Calculations on a surface Al atom (bonded to 4 O, and to C of the adsorbate; 1.5 Å below the adsorbate-free surface's top heavy atom) beside reacted ZnEt2 (split into C2H5Zn (on O) and C2H5 (on Al)) on a-Al2O3 functionalized with OH at 7.2 groups/nm² (at a coverage of 0.45/nm²) with PBEsol ΔSCF on r2SCAN+rVV10 geometries (remark: its lab check passed, but had no case like this; one small patch, and a learned potential made the glass; the surface is metastable, as it has a lower form; other products may be lower) yield an Al 2p3/2 core-level shift with respect to the substrate line of -0.27 eV.
Calculations on a surface Al atom (bonded to 6 Ru and 3 Al, and to N, C and Co of the adsorbate; 0.2 Å below the adsorbate-free surface's top heavy atom) beside intact adsorbed Co(CO)3(NO) on RuAl(110) (clean surface) (at a coverage of 1.00/nm²) with PBEsol ΔSCF on r2SCAN+rVV10 geometries (remark: its lab check passed, but had no case like this; at best metastable, as a reacted form is lower) yield an Al 2p3/2 core-level shift with respect to the substrate line of 0.75 eV.
With r2SCAN ΔSCF on r2SCAN+rVV10 geometries, we obtain for a surface Al atom (bonded to 6 Ni and 3 Al, and to O and C of the adsorbate; 0.1 Å above the adsorbate-free surface's top heavy atom; one of 2 alike) beside intact adsorbed Mo(CO)6 on NiAl(110) (clean surface) (at a coverage of 1.08/nm²) (remark: its lab check passed, but had no case like this; at best metastable, as a reacted form is lower) an Al 2p3/2 core-level shift with respect to the substrate line of 0.58 eV, an initial-state contribution to the Al 2p3/2 core-level shift relative to the substrate peak of 0.62 eV and a final-state (screening) contribution to the Al 2p3/2 binding energy shift from the substrate line of -0.04 eV.